{"compound": "Al1 Se2 Y3", "space_group": "Immm, orthorhombic", "method": "DFT (LDA)", "density of states N(E) averaged over approximately E_F ± 0.2 eV [states/eV per atom]": 0.247}
{"compound": "MgCd3Hg4Te8", "space_group": "Pm", "system": "Zn substituting for Hg (site 1 of 4), 1 in 8", "method": "DFT (r2SCAN)", "substitutional energy [eV]": -0.7}
{"compound": "Ba2 S3 Y1", "system": "(101̄0)-cut slab, thickness t ≈ 14 Å (ordered-cell indices), Ca substitution at the outermost Ba sites", "method": "DFT-PBEsol", "E_vac − E_F [eV]": 3.3}
{"compound": "Ga2 Ni1 Rh3", "space_group": "P4/mmm, tetragonal", "method": "DFT (r2SCAN)", "mean atomic volume [Å^3/atom]": 13}
{"compound": "Rh1 Sn1 Y2 (100) surface", "space_group": "P2₁/m, monoclinic", "system": "5.8 Å slab", "method": "DFT (r2SCAN)", "E_vac − E_F [eV]": 3.9}
{"compound": "P1 Pt6 Y2", "space_group": "C2/m, monoclinic", "method": "HSEsol", "density of states N(E) averaged over approximately E_F ± 0.4 eV [states/eV per atom]": 0.276, "Hill shear modulus [GPa]": 64.94, "Young's modulus (Voigt–Reuss–Hill average) [GPa]": 175.3, "polycrystalline Poisson's ratio ν (Hill average)": 0.350}
{"compound": "Bi2OS2", "space_group": "Ibam", "system": "Pb substituting for Bi, 1 in 12", "method": "DFT (LDA)", "remark": "doubtful: it includes the strain energy of another functional's geometry", "substitutional energy [eV]": 0.7}
{"compound": "C5 Ta2 V1 W2", "space_group": "I4/mmm, tetragonal", "method": "PET-OMAD-S (machine-learned potential)", "bulk modulus K [GPa]": 312}
{"compound": "Po2 Rb3 Se2 Ta1", "space_group": "Fmm2, orthorhombic", "method": "DFT (r2SCAN)", "E_form [eV per atom]": -1.0}
{"compound": "As1 Bi1 Na6 (112̄0) surface", "space_group": "P6̄m2, hexagonal", "system": "7.9 Å slab", "method": "HISS", "calculated direct gap E_g,dir [eV]": 0.367}
{"compound": "Rb4SeTe", "space_group": "R-3m", "method": "B3LYP", "calculated largest gap near E_F [eV]": 2.893, "calculated HOMO-LUMO gap [eV]": 2.893}
{"compound": "As2 Ca1 Mn2", "space_group": "P3̄m1, trigonal", "system": "P substitutional on As, sublattice concentration 1/12", "method": "PBEsol+DMFT", "largest local d moment surviving at long times in the paramagnet [Bohr magnetons]": 4.623, "largest instantaneous d-shell magnetic moment [Bohr magnetons]": 4.665}
{"compound": "CaAg2GeS4", "space_group": "I222", "system": "(100) surface, 13.5 Å film", "method": "hybrid DFT (HSE06)", "ionisation energy [eV]": 6.3}
{"compound": "Cu2 La1 Si2 Y1", "system": "(112̄0)-cut slab, thickness t ≈ 8 Å (ordered-cell indices), Ag substitution at the outermost Cu sites", "method": "DFT-PBEsol", "avg. NN distance r_NN [Å]": 2.573, "height difference Δz between the highest and lowest atoms [Å]": 6.475, "distance from a substituent to the closest unsubstituted atom of the slab [Å]": 2.465}
{"compound": "Cs2Rb2RhO4", "space_group": "Cm", "method": "DFT (LDA)", "remark": "doubtful: the run may have ended in a false, metastable or unconverged electronic or spin state", "calculated E_gap [eV]": 0.0}
{"compound": "Ag2 Ca5 Cd1", "space_group": "Fmmm, orthorhombic", "system": "Hg substitutional on Ag, sublattice concentration 1/8", "method": "SevenNet-l3i5 (machine-learned potential)", "substitutional energy [eV]": -0.4}
{"compound": "Al2 Ga3 N1 P4 (010) surface", "space_group": "Cm, monoclinic", "system": "3.7 Å slab", "method": "PBEsol+D3(BJ)", "EA [eV]": 3.5}
{"compound": "Ag7 Ba3 In2", "space_group": "R3̄m, rhombohedral", "method": "DFT (r2SCAN)", "wavenumber of the lowest-lying optical phonon at the Brillouin zone centre (negative if imaginary) [1/cm]": 38.54}
{"compound": "ordered WSe₁.₅Te₀.₅", "space_group": "Pmm2, orthorhombic", "system": "neutral native Se interstitial, 24-atom supercell, elemental reference states", "method": "DFT (LDA)", "remark": "doubtful: it includes the strain energy of another functional's geometry", "E_f [eV]": 2.1}
{"compound": "Au2 Ga2 La1 Zn1 (112̄0) surface", "space_group": "P3̄m1, trigonal", "system": "8.7 Å slab", "method": "DFT-PBEsol", "E_vac − E_F [eV]": 4.0}
{"compound": "O8 Si2 Ti1 Zr1", "space_group": "Cm, monoclinic", "system": "Nb substitutional on Ti, sublattice concentration 1/4", "method": "DFT-PBEsol", "substitutional energy [eV]": 1.9}
{"compound": "Ca4MgAg", "space_group": "P4/mmm", "system": "neutral Ag interstitial, 24-atom cell", "method": "DFT-PBEsol", "density of states N(E) averaged over approximately E_F ± 0.4 eV [states/eV per atom]": 0.856}
{"compound": "Ca1 N4 Si2 Zn1", "space_group": "I4̄, tetragonal", "system": "neutral vacant Ca site, 40-atom supercell, elemental reference states", "method": "DFT (LDA)", "remark": "doubtful: it includes the strain energy of another functional's geometry", "E_f [eV]": 7.0}
{"compound": "Ba1 Fe2 O6 Sr2 (101) surface", "space_group": "I4/mmm, tetragonal", "system": "7.6 Å slab", "method": "DFT (r2SCAN)", "remark": "not the ground state", "total magnetic moment per atom [μB/atom]": 0.9}
{"compound": "Al5 Pt1 Rh4", "space_group": "P4/mmm, tetragonal", "method": "DFT-PBEsol", "mean atomic volume [Å^3/atom]": 13}
{"compound": "K1 Rh1 Se2 (112̄0) surface", "space_group": "R3m, rhombohedral", "system": "5.7 Å slab", "method": "WC", "ionisation energy [eV]": 3.3}
{"compound": "In5GaAs3Sb3", "space_group": "Cm", "system": "neutral Sb vacancy (next to 4 In), 36-atom cell", "method": "DFT (r2SCAN)", "average outward breathing displacement of the defect's nearest neighbours [Å]": -0.207, "maximum change in position of a host atom [Å]": 0.686}
{"compound": "MgZn2WN4", "space_group": "I-42m", "method": "hybrid DFT (HSE06)", "calculated E_gap [eV]": 3.6}
{"compound": "Cu1 Mn1 Na1 Se2", "space_group": "Cm, monoclinic", "system": "Zn substitutional on Cu, sublattice concentration 1/6", "method": "DFT (r2SCAN)", "remark": "doubtful", "total magnetic moment per cell [Bohr magnetons]": 0.141, "maximum local spin moment [Bohr magnetons]": 4.231}
{"compound": "Hf2 Pt1 Se4 Te2", "space_group": "Cm, monoclinic", "method": "DFT (LDA)", "remark": "doubtful: it includes the strain energy of another functional's geometry", "E_form [eV per atom]": -0.8}
{"compound": "chromium selenide bromide", "system": "Sb substitutional on Se in a sheet, sublattice concentration 1/12", "method": "hybrid DFT (HSE06)", "remark": "doubtful", "EA [eV]": 5.5}
{"compound": "BaPdAg2Ga4", "space_group": "R-3m", "system": "Li substituting for Pd, 1 in 4", "method": "hybrid DFT (HSE06)", "substitutional energy [eV]": 0.8}